* monoclinic SnTl4S3 in Cc: HSE06 calculated minimum direct energy gap 1.52 eV
* tetragonal Sc2BC2 in I4/mmm: r2SCAN+rVV10 total magnetic moment per atom 0.00 Bohr magnetons per atom
* CrSeO4 in Pm: r2SCAN formation energy -1.23 eV per atom
* rhombohedral Be7BP3 in R3m: r2SCAN total magnetic moment per atom 0.00 Bohr magnetons per atom
* scheelite-type W2LaNaO8 in I-4, gap: HSE06, wavelength: 589, thickness: 500: r2SCAN with independent particles and HSE06's gap, at long wavelengths independent-particle refractive index in the long-wavelength limit 1.97, Δn(ω→0) in the IPA 0.036; vs measured: W2LaNaO8 (I41/a): refractive index = 1.95 (single crystal, approximate, 1% Nd-doped laser crystal)
* tetragonal In4Au4K in I4/m, no spin: r2SCAN V/N 25.7 Å³/atom
* orthorhombic CdAg2SI2 in Cmc21: HSEsol formation energy -0.45 eV per atom
* tetragonal InZn2Ir2 in I4/mmm: r2SCAN V/N 14.8 Å³/atom